First-principles data

With SCAN, we obtain for the (110) surface of diamond-cubic Ge (Fd-3m) (6.0 Å film, hydrogen-capped) (remark: doubtful: it includes the strain energy of another functional's geometry) a surface energy referenced to the bulk and molecular H₂ of 0.380 J/m².
Calculations on the 2H-Si₀.₅Ge₀.₅ (112̄0) surface (11.9 Å layer with hydrogen surface passivation) with LDA (remark: doubtful: it includes the strain energy of another functional's geometry) yield a surface energy referenced to the bulk and molecular H₂ of 0.178 J/m².
With GGA-PBE, we obtain for the beta-carborundum (110) surface (9.3 Å layer with hydrogen surface passivation) a surface energy referenced to the bulk and molecular H₂ of -0.176 J/m².
Calculations on the (10-10) surface of hexagonal diamond Si (P63/mmc) (6.7 Å film, hydrogen-capped) with GGA-PBE yield a surface energy referenced to the bulk and molecular H₂ of 0.138 J/m².